Simulation summary

hydroxylated monoclinic HfO2(-111) surface with 2.3 terminal and 2.3 bridging OH groups per nm², reaction [C6H6N]* + HfCl4 → Cl* + [C6H6N]HfCl3 at a full inhibitor layer of aniline (bound by aniline + OH* → C6H6N* + H2O; 4.6 per nm²), 1.31 nm² supercell, gas pressure 10 Pa by transition-state theory on r²SCAN+rVV10 (remark: not checked against measurements; a higher saddle may lie on the way; an unconfirmed saddle; with estimated vibrations) -> E_a(from adsorbed state, 250 °C) in the Arrhenius rate law 2.72 eV, log10 of the frequency factor for reaction of the adsorbed molecule in s⁻¹ at 250 °C 11.2, log10(k/s⁻¹) from the adsorbed state at 250 °C -15.1, log10 of the backward rate constant (s⁻¹) at 250 °C -12.9, log10 of the reaction probability at 250 °C -29.0
amorphous SiO2 with 4.1 OH per nm², GaCl3 adsorbed on a full inhibitor layer of (dimethylamino)trimethylsilane (bound by SiMe3(NMe2) + H* → SiC3H9* + C2H7N; 2.8 per nm²), less one molecule per cell,, 1.45 nm² cell, gas at 10 Pa by transition-state theory on ωB97M-V//r²SCAN+rVV10 (remark: not checked against measurements; one patch of a glass that a learned potential made; the slab has a lower form; with estimated vibrations) -> log10 of the equilibrium fractional coverage by the intact molecule at 250 °C, ignoring reactions -2.8
bare TiN(100), Mo(CO)6 adsorbed on a full inhibitor layer of 3-hexyne (bound by hexyne → C6H9* + ½ H2; 2.8 per nm²), 1.78 nm² cell by transition-state theory on r²SCAN+rVV10 (remark: not checked against measurements; its electronic state is in doubt; with estimated vibrations) -> Arrhenius activation energy for molecular desorption (250 °C) 0.43 eV, log10 of the pre-exponential factor for molecular desorption in s⁻¹ at 250 °C 16.4, common logarithm of k_des in s⁻¹ for the molecularly adsorbed species leaving intact at 150 °C 11.3, common logarithm of k_des in s⁻¹ for the molecularly adsorbed species leaving intact at 250 °C 12.3, common logarithm of k_des in s⁻¹ for the molecularly adsorbed species leaving intact at 350 °C 12.9
bare (110) face of tungsten, H2O adsorbed on a full inhibitor layer of isopropanol (bound by iPrOH → C3H7O* + ½ H2; 4.0 per nm²), 1.48 nm² supercell, gas pressure 10 Pa by transition-state theory on optB88-vdW//r²SCAN+rVV10 (remark: r2SCAN+rVV10 missed its lab check on layers' densities and losses; includes a rearrangement of the surface) -> log10 of the equilibrium fractional coverage by the intact molecule at 250 °C, ignoring reactions -8.0